Formula	System	Functional	Remark	Result
pristine Ru(0001)	band of the rock of CH3 bonded to O (2 modes per cell) at the reacting site before the step OMe* → H2C=O* + H* (earlier: OMe is adsorbed alone), 1.0 nm² cell	r²SCAN+rVV10	such values missed their lab check in r2SCAN+rVV10	mean harmonic wavenumber weighted by IR intensity 1155 1/cm; ω_harm (D in place of H) 900 1/cm
wurtzite AlN with Y on 8.33% of the cation sites	(0001) film at +1% biaxial strain, one quasi-random Al44Y4N48 cell, uniform polarization reversal through the layered hexagonal structure	r²SCAN+rVV10	this method missed its lab check; real films switch at far lower fields	forward intrinsic coercive field (maximum-slope estimate from the switching path) 31.3 MV/cm; E_c,int from the path's maximum slope, backward direction 31.2 MV/cm
vacant S site near the amorphous HfO₂/monolayer MoS₂ interface	1.5 Å into the monolayer MoS2 from interface 1, total charge +2, reaction: H in the S vacancy + H on a nearby anion → the vacancy + H2	HISS	one path at one site in one model; the H2 is bound to the site; not checked against measurements	forward barrier height 0.39 eV; reverse energy barrier 0.15 eV; energy change of the reaction (products minus reactants) 0.25 eV
(001)-oriented anatase TiO₂ after surface hydroxylation (4.7 × 10¹⁴ terminal OH groups/cm²)	surface Ti atom (bonded to 5 O, and to N of the adsorbate; 1.5 Å below the adsorbate-free surface's top heavy atom; one of 2 alike) beside intact adsorbed Hf(NMe2)4, coverage 0.78 per nm²	r²SCAN on r²SCAN+rVV10 geometries	the real surface's full reconstruction is left out; at best metastable, as a reacted form is lower; less sure, as electrons probably drifted into a level that the hole pulls down	q_Bader(Ti) with the core hole (hole charge included) 2.04 e
dissociation of adsorbed CHOH into adsorbed HCO and H on the Al/Ru-terminated RuAl(110) surface	-	rev-vdW-DF2	further bonds break past the saddle	stretched O-H bond length in the TS geometry (bond breaking) 1.29 angstrom; magnitude of the TS imaginary frequency with the slab atoms held fixed 1271 1/cm; Bader charge on the adsorbate in the transition state (net) -0.36 e; E_ZPE(TS) − E_ZPE(IS) -0.16 eV
P_Si substitutional defect at the coincidence-site interface of tetragonal-phase MoSi₂(110) and Ta-terminated WC-structured TaN(0001)	substituting on the most open Si site, one solute atom per 0.71 nm², matched at 4:9 surface cells, rotated by 0.1°, TaN strained by 2.8% and 2.5%	r²SCAN	not checked against measurements; an idealized interface, with no sites tried inside the TaN	segregation energy from substitutional solution in the MoSi₂ bulk (negative when the solute is bound) 0.15 eV
RC for the gas-phase protolysis Ti(CH₃CH(CH₃)O)4 + CH₃OH → Ti(CH₃CH(CH₃)O)3(CH₃O) + CH₃CH(CH₃)OH	singlet	ωB97M-V//ωB97X-D3(BJ)	not checked against measurements	enthalpy minus the summed enthalpies of the isolated reactants, all at 298 K -38.2 kJ mol⁻¹
pristine (10-10) face of AlN	ordered monolayer of the sulfonic acid C8H18O3S (R-SO3H → RSO3* + H*, R = octyl, H* on a surface anion), 3.24 molecules per nm², 1 per cell	r²SCAN+rVV10 on rev-vdW-DF2 geometries	not checked against measurements	average reaction energy per adsorbate (uncoated surface and gas as reference, negative = favourable) -5.87 eV
hydroxyl-terminated beta-Ga₂O₃ (010) surface carrying 5.8 OH/nm² at terminal sites and 5.8 OH/nm² at bridging sites	O atom (in HOZn; bonded to H and Zn, and to Ga of the surface; accepting an H bond from O) of the adsorbed product of the step O-ZnEt* + H2O → O-Zn(OH)* + C2H6 (earlier: ZnEt2 binds at O-H and loses Et as C2H6), coverage 0.73 per nm²	r²SCAN ΔSCF on r²SCAN+rVV10 geometries	not checked against measurements; the product may have lower forms	O 1s binding energy shift relative to O bonded to 2 H in gas-phase H₂O -2.55 eV; O 1s BE shift, initial-state part (reference: O bonded to 2 H in gas-phase H₂O) 0.53 eV; screening term in ΔE_B(O 1s) relative to O bound to 2 H in H₂O(g) -3.08 eV
initially bare GaN(10-10), after replacing 4.1 N per nm² by 3 F each	reaction N(surface) + 3 HF(g) → 3 F(surface) + NH3(g), 0.99 nm² cell	RPBE//r²SCAN+rVV10	not checked against measurements	cumulative average reaction energy up to this coverage, starting from zero -2.83 eV; mean energy change of the reaction on going from 3.0 nm⁻² to this coverage -2.39 eV
clean iridium (111) surface	ordered monolayer of the carboxylic acid C12H25NO2 (R-COOH → RCOO* + ½ H2, R = 11-aminoundecyl), 4.49 molecules per nm², 2 per cell	rev-vdW-DF2	this kind of calculation missed its lab check	monolayer thickness d between the uppermost atoms of the uncoated substrate and of the molecules, neglecting H 14.7 angstrom
an O vacancy near the interface of GeO2 on Ge(001)	5.1 Å into the amorphous GeO2 from interface 2, total charge 0, reaction: Ge-Ge + a free H atom → Ge• + H-Ge, or a bridge of H	RPBE	one path at one site in one model; the start was held apart, and is no minimum; may include a change elsewhere in the stack; not checked against measurements	energy change of the reaction (products minus reactants) -2.20 eV